LDA+U+SOC run on GdYPd6In [P3m1] (remark: doubtful: it includes the strain energy of another functional's geometry) finished: enthalpy of mixing ΔH_mix from the P-3m1 end members Gd2Pd6In and Y2Pd6In = -0.085 meV/atom